Computed values

Q: What does PBEsol give for B₂PN (#115)?
A: The c33 is 505.0 GPa, the c44 is 249.6 GPa, the Hill-averaged Poisson ratio is 0.146, the empirically estimated Vickers hardness is 32.45 GPa, the longitudinal sound velocity v_l (polycrystalline) is 12.71 km/s and the v_t (polycrystal) is 8.180 km/s.

Task: estimate the PBE result for C₂Si (#156).
Answer: c33 667.5 GPa, c44 188.7 GPa, Hill-averaged Poisson ratio 0.175, empirically estimated Vickers hardness 30.00 GPa, longitudinal sound velocity v_l (polycrystalline) 12.55 km/s and v_t (polycrystal) 7.877 km/s

Q: What does PBE+D3(BJ) give for Bi₂O₂BrI (#99)?
A: The c33 is 28.98 GPa, the c44 is 16.87 GPa and the Hill-averaged Poisson ratio is 0.240.

Q: What does PBE give for In₂GaP₃ (#156)?
A: The c33 is 129.4 GPa and the c44 is 31.45 GPa.